Q: What does HSE06 give for the (010) surface of In2GaAlS6 [C2/c] (7.8 Å film)?
A: The ionization energy is 6.63 eV.

Task: estimate the optPBE-vdW result for the point defect Zn_Cu in monoclinic CuHgF5 [#12] (1-in-4 replacement) (remark: doubtful: the moment doesn't fit the electron count, so bands are partly filled on this k-mesh).
Answer: total spin moment per cell 1.755 Bohr magnetons and maximum local spin moment 0.810 Bohr magnetons

Task: estimate the r2SCAN+rVV10 result for the point defect Sc_Ta in hexagonal Ba4Ta2O9 [#176] (1-in-4 replacement).
Answer: total spin moment per cell 2 Bohr magnetons and maximum local spin moment 0.411 Bohr magnetons

Task: estimate the ωB97X result for the point defect V_H× in orthorhombic KH2N [#18] (32-atom simulation cell).
Answer: calculated largest energy gap near the Fermi level 7.820 eV, calculated ε(lowest unoccupied) − ε(highest occupied) 7.820 eV, total spin moment per cell 1 Bohr magnetons and maximum local spin moment 0.620 Bohr magnetons

Measurements on Ga2O3 (C2/m) find an electron affinity of 4 eV.
Q: What does HISS give for the (11-20) surface of α-Ga2O3 [R-3c] (5.0 Å film)?
A: The electron affinity (EA) is 4.43 eV.

Q: What does PBEsol give for the monoclinic Mg2ZnTe3 (010) surface [#9] (d_slab = 6.7 Å)?
A: The surface energy per unit area is 0.35 J/m².

Task: estimate the r²SCAN result for the point defect Mn_Ru in tetragonal TiRu4Al3 [#139] (1-in-16 replacement).
Answer: lattice parameter a 4.262 Å, unit cell dimension c 12.00 Å, ⟨d⟩ from the doped site to its 14 NNs 2.810 Å and volumetric strain based on volume per atom 0.478 %

Q: What does HSE06 give for the rhombohedral TlTaF6 (11-20) surface [#166] (d_slab = 3.9 Å)?
A: The ionization energy is 9.46 eV.

Q: What does PBEsol give for cubic Sc3InO [#221]?
A: The density of electronic states g(E) within roughly 0.4 eV on either side of the Fermi level is 0.678 states/eV per atom.

Q: What does PET-MAD-S 1.6 (machine-learned potential) give for monoclinic ordered Cu2Zn0.5Cd0.5SnS4 [#5]?
A: The V/N is 20.5 Å3/atom.

Q: What does EAM (force field) give for CoPt4Pd [P4/mmm]?
A: The minimum optical phonon frequency ω_min at the Γ point (imaginary modes negative) is 54.59 cm^-1.

Q: What does PBEsol give for the tetragonal ScFeSi (100) surface [#139] (d_slab = 3.8 Å)?
A: The magnetization M is 0.46 μ_B/atom.

Q: What does r²SCAN give for a neutral Si vacancy (5-fold site) in ThRuSi3 [I4mm] (25-atom cell)?
A: The average outward relaxation of the first-neighbor shell around the defect is 0.150 Å and the greatest distance moved by any host atom is 0.233 Å.

Task: estimate the r²SCAN result for the NaCl-type DyS (110) surface (d_slab = 3.9 Å) (remark: not the ground state).
Answer: work function 2.33 eV

Q: What does HSE06 give for rhombohedral ordered Mg0.75Hg0.25Te0.25Se0.75 [#160]?
A: The incompressibility is 46 GPa.

Task: estimate the PBEsol result for the point defect Ti_Al in tetragonal CuAlCl4 [#82] (1-in-5 replacement).
Answer: total spin moment per cell 1 Bohr magnetons and maximum local spin moment 0.795 Bohr magnetons

Task: estimate the GAM result for the point defect Ga_La× in tetragonal La2Ni3GaGe4 [#115] (30-atom cell, chemical potentials of the pure elements) (remark: doubtful: it includes the strain energy of another functional's geometry).
Answer: defect formation enthalpy ΔHf 2.90 eV

Task: estimate the r2SCAN+rVV10 result for tetragonal YNiCuSi2 [#119].
Answer: density of electronic states g(E) within roughly 0.4 eV on either side of the Fermi level 0.392 states/eV per atom

Task: estimate the BLYP result for a neutral O vacancy (next to 2 Mo) in Ba2MoO4 [I4/mmm] (35-atom cell, from the pure elements) (remark: doubtful: it includes the strain energy of another functional's geometry).
Answer: defect formation enthalpy ΔHf 5.74 eV

Q: What does SevenNet-0 (machine-learned potential) give for F substituting for O (site 11 of 14) in La2Si2O7 [P1] (1 in 28)?
A: The substitution energy E_sub is 0.50 eV.

Task: estimate the r²SCAN result for monoclinic FePd8CuNi [#8].
Answer: Cu–neighbour distance averaged over the 12 closest atoms 2.698 Å and Ni–neighbour distance averaged over the 12 closest atoms 2.694 Å

Task: estimate the LDA result for the orthorhombic ordered MgS0.5Se0.5 (010) surface [#59] (d_slab = 5.3 Å).
Answer: ionization energy 5.43 eV

Task: estimate the r²SCAN result for the tetragonal Pd2ZnIn2 (100) surface [#127] (d_slab = 10.3 Å).
Answer: work function 4.47 eV

Q: What does PBEsol give for the point defect V_Cd× in rhombohedral Cm3CdO4 [#166] (32-atom simulation cell)?
A: The total spin moment per cell is 0.185 Bohr magnetons and the maximum local spin moment is 6.289 Bohr magnetons.